{"formula": "ordered MgTe₀.₂₅Se₀.₇₅", "sg": "R3m, rhombohedral", "case": "-3% biaxial (0001) strain at constant perpendicular cell length", "xc": "r2SCAN", "harmonic mean of the directional hole effective masses [m₀]": 0.499}
{"formula": "Pb₂ZrTiO₆", "sg": "I4mm, tetragonal", "xc": "PBE", "harmonic mean of the directional hole effective masses [m₀]": 0.554}
{"formula": "In₃AlP₂As₂", "sg": "Cm, monoclinic", "case": "+2% biaxial (001) strain at constant perpendicular cell length", "xc": "PBEsol", "harmonic mean of the directional hole effective masses [m₀]": 0.080, "total energy per atom referenced to zero strain [meV/atom]": 9.063, "direction-averaged in-plane stress σip (positive for tension) [GPa]": 2.767}
{"formula": "Y₅GaN₆", "sg": "P-6m2, hexagonal", "xc": "LDA", "harmonic mean of the directional hole effective masses [m₀]": 0.325}
{"formula": "Mo2STe3", "sg": "P3m1", "case": "+1% biaxial strain in the (0001) plane", "xc": "GLLB-SC", "remark": "doubtful: the gap is so narrow that the bands may be inverted", "harmonic mean of the directional hole effective masses [m₀]": 1.088}
{"formula": "MgZnFe₂F₁₀", "sg": "C2, monoclinic", "xc": "optB88-vdW", "remark": "not the ground state; doubtful", "harmonic mean of the directional hole effective masses [m₀]": 5.927}
{"formula": "ordered Mg₀.₂₅Zn₀.₇₅Se", "sg": "P3m1, trigonal", "xc": "PBE", "harmonic mean of the directional hole effective masses [m₀]": 0.290}
{"formula": "WS₂", "case": "2D sheet", "xc": "MS2", "remark": "doubtful", "harmonic mean of the directional hole effective masses [m₀]": 0.409}